First-principles data

When In3NP2 in P3m1 is calculated with PET-OMat-S (machine-learned potential), the incompressibility is 69 GPa.

When Ag2AuIn in P4/mmm (on the lattice of Ni2AuIn) is calculated with PET-OMat-S (machine-learned potential), the incompressibility is 312 GPa.

We ran DFT-r2SCAN on TiTaCo5Pt in Pmm2 and found that its incompressibility is 258 GPa.

When V2CoNi3 in P4/mmm is calculated with DFT-r2SCAN, the incompressibility is 207 GPa.

We ran r2SCAN+D3(BJ) on W2ZrS5Te in P3m1 and found that its incompressibility is 52 GPa.

When V2Fe2PtNi3 in I4mm is calculated with PET-OMat-S (machine-learned potential), the incompressibility is 188 GPa.

We ran PET-OMat-S (machine-learned potential) on Zr2IrGa3 in R-3m and found that its incompressibility is 137 GPa.

When In2Al3As4Sb in Imm2 (on the lattice of Ga2Al3As4Sb) is calculated with PET-OMat-S (machine-learned potential), the incompressibility is 80 GPa.

When MgZrAu in P-62m is calculated with DFT-PBEsol, the incompressibility is 111 GPa.

We ran PET-OMat-S (machine-learned potential) on TiFeGa in I4mm (keeping the VFeGa lattice) and found that its incompressibility is 183 GPa.

When Sc2SbTe in R-3m is calculated with DFT-PBEsol, the incompressibility is 70 GPa.

When MgHgBeS3 in P3m1 is calculated with PET-OMAD-S+D3(BJ) (machine-learned potential), the incompressibility is 68 GPa.

When Ir3Ge4 in R-3m is calculated with MACE-MPA-0 (machine-learned potential), the incompressibility is 155 GPa.

When CdCr2SnO6 in R3 is calculated with DFT-PBEsol, the incompressibility is 185 GPa.

We ran HSE12 on MgCuP in P4/nmm and found that its incompressibility is 97 GPa.

We ran DFT-PBEsol on Ta5Mn4Ir in P4/mmm and found that its incompressibility is 264 GPa.

We ran DFT-HSE06 on K2ScH5 in P4/mmm (keeping the K2AlH5 lattice) and found that its incompressibility is 34 GPa.

We ran HISS on CaNiSi2 in P63/mmc and found that its incompressibility is 89 GPa.

When Ba2Lu2O5 in P4/mmm is calculated with SOGGA, the incompressibility is 105 GPa.

We ran MACE-MPA-0 (machine-learned potential) on Ag2Mn2TiSe6 in P-31m and found that its incompressibility is 53 GPa.

We ran DFT-PBEsol on MgAgScSe3 in Cm and found that its incompressibility is 52 GPa.

When BaRhSbO6 in P-31c is calculated with MACE-MPA-0 (machine-learned potential), the incompressibility is 79 GPa.

We ran DFT-PBEsol on AlBP2 in R3m (keeping the AlBAs2 lattice) and found that its incompressibility is 60 GPa.

We ran SevenNet-0 (machine-learned potential) on MgAl2ZrO6 in P-3m1 and found that its incompressibility is 170 GPa.